formula  symmetry  case  functional  calculated minimum direct band gap [eV]
rhombohedral AsF₆K (11-20)  #166  7.5 Å film  r2SCAN+D3(BJ)-ATM  6.719
Sr2ScO3F  P4/nmm  (100) surface, 10.1 Å film  HSE06  4.213